Computed values

* thermal atomic layer deposition of ruthenium on Ru(0001) with RuCp(CO)2Et followed by O3 and then H2, doses: 10 Pa for 2 s then 100 Pa for 10 s then 100 Pa for 10 s, with 5 s purges: a mean-field microkinetic model on RPBE//rev-vdW-DF2 (worse than guessing on published processes) (remark: this model missed its lab check; the model has no sink for the precursor's carbon, so any that stays limits growth; no growth of Ru, with solid RuO2 favoured; that may be false, as this functional puts deposition too far uphill) net Ru growth per cycle at 100 °C 0.00 atoms/nm²